Computed values

DFT (r2SCAN) run on cubic Zn3Si7P6 in No. 217 finished: formation energy per atom = 0.3 eV/atom
DFT (r2SCAN) run on monoclinic NaSrInO3 in No. 12 finished: formation energy per atom = -2.2 eV/atom
DFT (r2SCAN) run on orthorhombic Ni6Pd5Ge6 in No. 38 finished: formation energy per atom = -0.3 eV/atom
DFT (r2SCAN) run on monoclinic TiO in No. 12 finished: formation energy per atom = -2.7 eV/atom; vs experiment: TiO (phase not stated): formation enthalpy -519.7 kJ/mol (298 K)
DFT (r2SCAN) run on NaY11Zr3TcO24 in P1 finished: formation energy per atom = -3.5 eV/atom
DFT (r2SCAN) run on trigonal Li2CaHgAl6Si6O24 in No. 147 finished: formation energy per atom = -3.0 eV/atom
DFT (r2SCAN) run on orthorhombic Si7N8 in No. 44 finished: formation energy per atom = -1.0 eV/atom
r²SCAN+rVV10 run on monoclinic InHf2ZrS6 in No. 8 finished: formation energy per atom = -1.6 eV/atom